Crystal & Symmetry & Case & Method & Remark & Result \\
\hline
MoF$_5$···CH$_3$OH precursor complex on the gas-phase protolysis pathway to Mo(CH$_3$O)F$_4$ + HF & - & calculated as a doublet & r2SCAN-D4//ωB97X-D3(BJ) & not checked against measurements & enthalpy at 298 K relative to the separated reactants -101.0 kJ/mol \\
ruthenium metal (Ru) & P6$_3$/mmc & tungsten as a solute on the (0001) face, substitutional W on an edge Ru site of the close-packed B-type step ({111}-like microfacet), one solute atom per 8.1 Å of step, unreconstructed stepped (01$\bar{1}$9) surface, alternating A- and B-type steps, average terrace width 10.5 Å & r2SCAN+rVV10 on rescaled PBEsol geometries & - & magnetic moment of W 0.0 μB \\
bare (110)-oriented tantalum surface & - & surface Ta atom (bonded to 10 Ta, and to 3 C of the adsorbate; 0.1 Å below the adsorbate-free surface's top heavy atom) beside reacted hexafluorobutadiene (split into 4 × F (on Ta) and C4F2 (on Ta)), at a coverage of 0.81/nm² & PBEsol ΔSCF on r2SCAN+rVV10 geometries & its lab check passed, but had no case like this; other products may be lower & core-level Ta 4f7/2 binding energy (from the Fermi level, calibrated to one measured line) 21.91 eV; core-level Ta 4f7/2 binding-energy shift (relative to the substrate's own line) 0.34 eV \\
Mo(110) with no preadsorbed species & - & band of the C-C stretch of CH3 bonded to C (mixed with the bend of CH bonded to two C and O; rock of CH3 bonded to C; the higher in wavenumber of 2 such; one mode per cell) at the reacting site after the step AlMe2(OiPr) → AlMe(OiPr)* + Me*, lateral cell size 1.1 nm² & rev-vdW-DF2 & such values missed their lab check in r2SCAN+rVV10; the product may have lower forms & harmonic wavenumber 1118 cm-1 \\
Ir(100) + 6.8 I/nm² (adsorbed on the bare surface) & - & lateral cell area of 1.18 nm² & r2SCAN+rVV10 & from a provisional projection & mean ICOHP of the intact back bonds to Ir before the modification (surface Ir bonded to 1 I of the added atoms) -1.62 eV; mean ICOHP of the intact back bonds to Ir after the modification (surface Ir bonded to 1 I of the added atoms) -1.56 eV \\
amorphous Si3N4 with 4.3 NH2 and 4.3 NH per nm² & - & etch step (*N)2(*NH)SiF + H2O(g) → (*N)2SiF(OH)···*NH2 (H2O adding across the Si-N back bond (to *NH)), at the Si that starts bonded to F at 1.61, N at 1.70, N at 1.78 and N at 1.82 Å, 1.16 nm² cell & HSE06-D3(BJ)//r2SCAN+rVV10 & one patch of a glass that a learned potential made; one site of one small amorphous model; the surface is metastable, as it has a lower form & calculated gap of the thin slab with its surface states (before the step) 4.55 eV; highest occupied level of the slab (before the step, relative to vacuum) -5.40 eV; lowest unoccupied level of the slab (before the step, relative to vacuum) -0.85 eV; calculated gap of the thin slab with its surface states (at the transition state) 4.49 eV \\
a C dangling bond (backed by three Si) near the interface of SiO2 on the polar faces of 4H-SiC & - & 0.8 Å into the 4H-SiC from interface 2, the C face, (000-1), of 4H-SiC against SiO2, total charge 0, reaction: C-H + NH3 → C-NH2 + H2 & HISS + transition-state theory with a kT/h prefactor & one path at one site in one model; an end point may not be fully relaxed; not checked against measurements & log10 of the zero-point-corrected forward rate per second (at 125 °C) -52.0; log10 of the zero-point-corrected forward rate per second (at 400 °C) -25.2; log10 of the zero-point-corrected reverse rate per second (at 125 °C) -33.2; log10 of the zero-point-corrected reverse rate per second (at 400 °C) -14.1 \\
short-circuited TiN(111)/Pca2_1-Hf$_{0.5}$Zr$_{0.5}$O$_2$(001)/TiN(111) heterostructure with each electrode terminated by its Ti plane & - & 8 cation planes thick, ordered alloy, rock-salt TiN strained to fit the film, abrupt single-domain model, polarization counted from cubic fluorite, with 1/2 O added and 1/2 H added for each outermost cation at its top interface, at the top electrode & spin-polarized r2SCAN+rVV10 on geometries relaxed without spin & the same calculation in r2SCAN+rVV10 missed its lab check; includes any change in the interface's bonding & change in the electron barrier on polarization switching (pointing away from the electrode minus toward it) -0.26 eV \\
elementary step RuCl₂(CO)₃* + AlH₂* → RuCl(CO)₃* + AlH₂Cl* on Al/Ru-terminated RuAl(110) & - & - & rev-vdW-DF2 & - & Ru-Cl distance in the transition state (breaking bond) 3.08 Å; Cl-Al distance in the transition state (forming bond) 3.22 Å; magnitude of the transition state's imaginary frequency (rigid slab) 59 cm-1; net Bader charge on the adsorbate in the transition state -1.55 e; zero-point correction to the forward barrier -0.02 eV \\
bixbyite In2O3 & Ia-3 & Bi on In's site, charge +1, spin 1/2, on the In site with 6 O at a mean 2.19 Å, about C2 symmetry, nucleus: In with 6 O at 2.12 to 2.26 Å, 3.42 Å from the atom with the most spin, mean of 2 alike & HSE06 & the isotropic part lacks core polarization & principal ¹¹⁵In hyperfine value (smallest in size) -13.3 MHz; principal ¹¹⁵In hyperfine value (middle in size) -13.7 MHz; principal ¹¹⁵In hyperfine value (largest in size) -13.9 MHz \\
Al$_2$SiO$_5$ in non-crystalline form & - & reaction Si-O + H2 → Si-H + H-O of one molecule with one Si-O bond, site selected as typical, Si–O distance 1.61 Å, first shell of 4 O for the attacked Si and 2 Si for the leaving O, Si–O–Si = 144° & PBE0-D3(BJ) on r2SCAN+rVV10 geometries & a learned potential made the glass & calculated gap of the cell at Γ (before the molecule comes) 6.62 eV; calculated gap of the cell at Γ (with the molecule beside it, before it reacts) 6.67 eV; calculated gap of the cell at Γ (at the transition state) 6.59 eV; calculated gap of the cell at Γ (in the product) 6.64 eV \\
a-InGaZnO (In:Ga:Zn = 1:1:4) & - & Zn atom (with a share of the trapped electrons; neighbours O at 1.98, 2.04 and 2.13 Å; nearest metal Ga at 2.56 Å; 1.64 Å from the defect) at an O vacancy with one H 2.1 Å away (charge -1; as H on metal; the missing O was bonded to 1 Ga and 2 Zn; the metals nearest to the vacant site are Ga at 1.5 Å, Zn at 1.6 Å, Zn at 1.9 Å, Ga at 3.3 Å and Zn at 3.4 Å) & r2SCAN ΔSCF & not checked against measurements; a learned potential made the glass; it may ionize in a larger cell; metals trap two of the electrons, and in HSE06 such forms are almost never as stable as charge +1; without the cell's charged background, about 0.2 eV higher per unit of positive charge & core-level Zn 2p binding-energy shift (relative to its element's mean in the defect-free film) 0.17 eV \\
zinc blende ZnO with Se on 2.08% of the anion sites & - & stress-free, Zn48O47Se cell & r2SCAN+rVV10 & - & effective coordination number of Zn 3.9; mean bond length of Zn 1.970 Å; effective coordination number of O 4.0; mean bond length of O 1.969 Å; effective coordination number of Se 4.0; mean bond length of Se 2.335 Å \\
AlN & F-43m & (111) surface, 20.2 Å slab, relaxed in the 1×1 cell, cut between atomic planes 1.89 Å apart, with Al outermost on one side and N on the other, on the side cut with Al outermost, for the outermost Al atom & r2SCAN & may depend on the slab's thickness & outward displacement from the bulk site 0.00 Å; lateral displacement from the bulk site 1.78 Å; Bader charge 1.99 e; shortest Al-N distance 1.888 Å; atomic magnetic moment 0.02 μB \\
bare InP(110) surface & - & surface P atom (bonded to 3 In, and to Si of the adsorbate; 0.4 Å below the adsorbate-free surface's top heavy atom) beside reacted Si2Cl6 (split into Cl5Si2 (on P) and Cl (on In)), at a coverage of 0.68/nm² & r2SCAN on r2SCAN+rVV10 geometries & other products may be lower & Bader charge of P (ground state) -1.20 e; Bader charge of P (with the core hole, counting its charge) -1.13 e \\
AlIr & Pm$\bar{3}$m & Co diffusing by the vacancy mechanism, Al-site substitutional–vacancy pair, vacancy also on the Al site & RPBE on r2SCAN geometries & the same calculation in r2SCAN missed its lab check & activation energy of diffusion at a fixed vacancy concentration 2.65 eV \\
c-boron nitride & - & C–O complex (C$_\text{B}$–O$_\text{N}$), charge +1, spin 1/2, about C3v symmetry, nucleus: B with 1 O at 1.53 Å and 3 N at 1.53 to 1.55 Å, 2.91 Å from the atom with the most spin, mean of 3 alike & r2SCAN on HSE06 geometries & in a test radical the isotropic part was over 25% off the all-electron value & isotropic ¹¹B hyperfine coupling a -1.28 MHz; axial ¹¹B hyperfine coupling b (A∥ = a + 2b) 1.07 MHz \\
interfacial Ag in the Ru(0001)/N-TiN(111) coincidence interface (N-terminated TiN) & - & areal solute density 1/1.01 nm⁻², commensurate 16:13 surface cells, θ = 13.9°, ε(TiN) = 0.3%, 0.3% & RPBE & not checked against measurements; an idealized interface, with no sites tried inside the TiN & segregation energy from a substitutional site in bulk Ru (negative if bound) (most stable site) -0.81 eV \\
clean (0001) face of Al$_2$O$_3$ in the alpha phase & - & surface Al atom (bonded to 3 O, and to F of the adsorbate; 0.4 Å above the adsorbate-free surface's top heavy atom) beside intact adsorbed SiF2, at a coverage of 0.73/nm² & PBEsol ΔSCF on r2SCAN+rVV10 geometries & its lab check passed, but had no case like this; partly dissociated, with a bond stretched by over 18%; at best metastable, as a reacted form is lower & core-level Al 2p3/2 binding-energy shift (relative to the substrate's own line) 0.78 eV \\
F dopant at the O site of amorphous In-Zn-O with cation ratio In:Zn = 5:1 & - & averaged over sites & r2SCAN & a learned potential made the glass; not checked against measurements; the sites that gave a value needn't be typical; some of the neutral vacancies are shallow in r2SCAN, and may ionise in a larger cell & Fermi level, counted upwards from the conduction band minimum, at which the ion takes two electrons and parts into a neutral O vacancy and a distant ion (charge +1) 1.25 eV \\
amorphous In-Ga oxide (In:Ga = 1:2) & - & O atom (bonded to 3 In and 1 Ga; 3.73 Å from the defect) at an O vacancy (charge +2; the missing O was bonded to 2 In and 2 Ga; nearest metals In at 2.0 Å, Ga at 2.3 Å, Ga at 2.4 Å, In at 2.5 Å and In at 3.5 Å) & HSE06 on r2SCAN geometries & such values missed their lab check; a learned potential made the glass; the sign means little, as η is near 1 & quadrupole coupling C_Q of ¹⁷O -2.17 MHz \\
bare (110)-oriented tungsten surface & - & Al atom (bonded to 3 C, and to 3 W of the surface) of intact adsorbed AlEt3, at a coverage of 0.88/nm² & r2SCAN ΔSCF on r2SCAN+rVV10 geometries & its lab check passed, but had no case like this; its calibration, in a metal, may not carry over; at best metastable, as a reacted form is lower & core-level Al 2p3/2 binding energy (from the Fermi level, calibrated to one measured line) 72.37 eV \\
monoclinic (P21/c) Hf0.5Zr0.5O2 with Sc on 6.25% of the cation sites and Cl on 3.12% of the anion sites & - & stress-free, one quasi-random Hf15Zr15Sc2O62Cl2 cell & PBEsol & - & mean static permittivity (at fixed strain) 20.1; lowest principal static permittivity (at fixed strain) 16.7; middle principal static permittivity (at fixed strain) 21.1; highest principal static permittivity (at fixed strain) 22.5 \\
the gas-phase ligand exchange Al(C2H5)(CH3)Cl + Zn(C2H5)2 → Al(C2H5)2Cl + Zn(C2H5)(CH3) & - & - & PBE0-D3(BJ)//ωB97X-D3(BJ) & not checked against measurements; the saddle lies below the separated products & activation enthalpy at 298 K (from separated reactants, singlet path) -61.9 kJ/mol \\
near-interfacial V_O defect with one F atom added, a-HfO$_2$ on a-InGa$_3$Zn$_2$O$_8$ & - & depth in a-InGa$_3$Zn$_2$O$_8$ = 6.3 Å, relative to interface 1 & HSE06 & one site in one model; a nearby site is lower; a lower state of another sort isn't counted; a lower structure may be missing; includes a wider rearrangement of the stack; not checked against measurements & binding energy (positive if bound) relative to interstitial F 5.4 Å into the amorphous InGa3Zn2O8 (Fermi level at the VBM of amorphous InGa3Zn2O8) 3.29 eV; binding energy (positive if bound) relative to interstitial F 5.4 Å into the amorphous InGa3Zn2O8 (Fermi level at mid-gap of amorphous InGa3Zn2O8) 3.29 eV \\
ScAl7N8 & Cm & Nb on Sc's site, an ordered alloy & r2SCAN & - & Bader charge of the Nb atom (defect charge +2) 2.41 e; Bader charge of the Nb atom (defect charge +1) 2.09 e; Bader charge of the Nb atom (defect charge 0) 1.73 e; Bader charge of the Nb atom (defect charge -1) 1.28 e \\
germanium (Ge) & - & N–Sb complex (N$_\text{Ge}$–Sb$_\text{Ge}$), at the measured lattice, charge 0, atom: Ge with 1 N at 1.94 Å and 3 Ge at 2.44 to 2.53 Å, 1.9 Å from the defect & PBEsol ΔSCF on r2SCAN geometries & such values missed their lab check; one k-point can split like atoms by about 0.3 eV & core-level Ge 2p binding-energy shift (relative to the perfect crystal) 0.39 eV \\
the reaction Co(iPr-amd)2* → Co(CH3CH(CH3)NC(CH3)NC(CH3)CH3)(iPr-amd)* + H* on Co/Si-terminated CoSi(100) precovered with 3.8 I per nm² & - & 1.56 nm² cell, iPr-amd: N,N'-diisopropylacetamidinate & harmonic transition-state theory on optB88-vdW//rev-vdW-DF2 & the same calculation in rev-vdW-DF2 missed its lab check on clean surfaces' barriers; the program warned about an electronic state; the search may have missed a lower arrangement of the layer; may be too fast, as any rise to the separated fragments isn't counted & log10 of the forward rate constant in s⁻¹ (200 °C) 4.7; log10 of the forward rate constant in s⁻¹ (300 °C) 6.0; log10 of the forward rate constant in s⁻¹ (400 °C) 6.9 \\
dangling bond on a Si atom bonded to three N, with S added, near the interface of SiO$_2$ on Si$_3$N$_4$ & - & depth in a-Si$_3$N$_4$ = 6.8 Å, relative to interface 1 & HSE06 & one site in one model; the passivant also bonds to other atoms; its rebonding leaves an atom further out short of a bond & net spin moment (charge state 0) 1 μB; length of the S atom's shortest bond, to N (charge state 0) 1.741 Å; intrinsic atomic orbital (IAO) charge of the S atom (charge state 0) 0.05 e; largest Hirshfeld spin of one atom, on Si (charge state 0) 0.57 μB \\
a-InGaZnO (In:Ga:Zn = 1:2:1) & - & interstitial H (charge 0; as H on metal; nearest metals Zn at 1.7 Å, Ga at 2.5 Å, Ga at 2.8 Å, Ga at 2.9 Å and In at 2.9 Å) & HSE06 & not checked against measurements; a learned potential made the glass & energy relative to the mean of the two neighbouring charge states (positive if this form is never stable, counting only the hydride at -1) 2.59 eV \\
elemental silicon (Si) & - & In–In complex (In$_\text{Si}$–In$_\text{Si}$), net magnetization 0 μB (q = 0), 1 μB (q = -1) & HISS & such values missed their lab check & vertical emission energy if radiative (electron capture at charge 0) 0.25 eV; vertical photoionization energy (electron release from charge -1) 0.68 eV; vertical emission energy if radiative (hole capture at charge -1) 0.74 eV; vertical photoionization energy (hole release from charge 0) 1.17 eV \\
gaseous Mo(cod)(CO)4 & - & name: tetracarbonyl(1,5-cyclooctadiene)molybdenum & G0W0@ωB97X-D3(BJ)//ωB97X-D3(BJ) & not checked against measurements & binding energy of occupied level 13 (counted from the highest, with levels of like energy grouped) 14.8 eV; binding energy of occupied level 14 (counted from the highest, with levels of like energy grouped) 15.1 eV; binding energy of occupied level 15 (counted from the highest, with levels of like energy grouped) 15.2 eV; binding energy of occupied level 16 (counted from the highest, with levels of like energy grouped) 15.5 eV; binding energy of occupied level 17 (counted from the highest, with levels of like energy grouped) 16.0 eV; binding energy of occupied level 18 (counted from the highest, with levels of like energy grouped) 16.1 eV \\